Computed values

* tetragonal AlCuTi4 (P4/mmm, #123), neutral vacancy on the copper sublattice, 24-atom supercell, referenced to the pure elements: MS0 (remark: doubtful: it includes the strain energy of another functional's geometry) defect formation enthalpy ΔHf 1.63 eV
* rhombohedral Cl6Cu2Mo (R3, #146): r²SCAN magnetic moment per atom 0.22 Bohr magnetons per atom
* monoclinic Al2In3N3P2 (Cm, #8), neutral vacancy on the indium sublattice (site 3 of 3), 30 atoms/cell: r²SCAN total spin magnetic moment of the cell 1 Bohr magnetons, largest local magnetic moment (spin contribution) 0.482 Bohr magnetons
* cubic CuLaPdY (F-43m, #216), nickel substitutional on copper, substitution level 1/8: HSE ΔE_sub -0.14 eV
* SrLaCuTe3 (Cmcm), Zn substituting for Cu, 1 in 6: HSE (remark: doubtful: it includes the strain energy of another functional's geometry) ΔE_sub 0.68 eV
* tetragonal Al5In2Sb7 (I-4m2, #119), neutral vacancy on the aluminum sublattice (site 3 of 3), 28 atoms/cell: GGA-PBEsol theoretical max. energy gap near EF 0.319 eV, theoretical HOMO-LUMO gap 0.000 eV
* cubic InNiRuZr (F-43m, #216): r2SCAN+SOC electronic DOS in a window of about ±0.4 eV centered on the Fermi energy 0.647 states/eV per atom
* FePt2 (P63/mmc): DFT-LDA electronic DOS in a window of about ±0.2 eV centered on the Fermi energy 0.840 states/eV per atom, electron spin polarization in an energy window around EF -59.69 %, largest local magnetic moment (spin contribution) 3.056 Bohr magnetons
* monoclinic Au3CaSn3 (P21/m, #11): HSE theoretical band gap Eg 0.00 eV
* orthorhombic Cs2Fe4P3Sb (Amm2, #38): HISS (remark: doubtful: it includes the strain energy of another functional's geometry) mixing enthalpy with respect to I4/mmm CsFe2P2 and I4/mmm CsFe2Sb2 233.3 meV atom⁻¹
* cubic Ba2CaFeO6 (Fm-3m, #225), neutral vacancy on the oxygen sublattice, 30 atoms/cell: PBEsol+DMFT largest screened d-shell local moment in the paramagnetic phase 2.820 Bohr magnetons, instantaneous d-shell moment (maximum over sites) 3.098 Bohr magnetons
* Ta3V (Fm-3m), (110) surface, 4.5 Å film: DFT-LDA theoretical band gap Eg 0.00 eV
* hexagonal Sc8Te (P-62m, #189), (10-10)-oriented surface, slab thickness = 14.5 Å: r²SCAN electronic DOS in a window of about ±0.2 eV centered on the Fermi energy 1.224 states/eV per atom
* trigonal Te6Zr5 (P-3m1, #164), lanthanum substitutional on zirconium (site 1 of 4), substitution level 1/15: HSE electronic DOS in a window of about ±0.4 eV centered on the Fermi energy 0.469 states/eV per atom
* monoclinic Co2Fe (C2/m, #12), (110)-oriented surface, slab thickness = 10.2 Å: HSE (remark: doubtful: it includes the strain energy of another functional's geometry) surface energy per unit area 2.52 J/m²
* BaAg2Bi2 (Cmme), In substituting for Bi (5-fold site), 1 in 12: HSE ΔE_sub 0.75 eV
* In4AlPSb4 (Imm2), (100) surface, 4.4 Å film: r²SCAN ionisation energy 5.23 eV
* Sc6BiSe3 (P21/m): HSE electronic DOS in a window of about ±0.4 eV centered on the Fermi energy 0.494 states/eV per atom
* trigonal Ga2MnRh3 (P-3m1, #164), (11-20)-oriented surface, slab thickness = 6.3 Å: GGA-PBEsol electronic DOS in a window of about ±0.2 eV centered on the Fermi energy 0.697 states/eV per atom, electron spin polarization in an energy window around EF 25.37 %, largest local magnetic moment (spin contribution) 3.901 Bohr magnetons
* Cs2PdS2 (Cmc21), (100) surface, 7.4 Å film: r2SCAN+D3(BJ) ionisation energy 2.71 eV
* tetragonal B2FeMn2 (P4/mbm, #127), (101)-oriented surface, slab thickness = 9.0 Å: HISS magnetic moment per atom 1.72 Bohr magnetons per atom
* tetragonal In5PdZr (P4/mmm, #123), neutral zirconium on the palladium site, 28 atoms/cell: HSE12s electronic DOS in a window of about ±0.4 eV centered on the Fermi energy 0.405 states/eV per atom
* tetragonal As2Ga4NP (I-42m, #121): mBEEF cell volume per atom 18.9 Å³/atom
* tetragonal Ga4MnRu5 (P4/mmm, #123), (110)-oriented surface, slab thickness = 8.4 Å: r2SCAN+rVV10 (remark: doubtful) electron work function 4.77 eV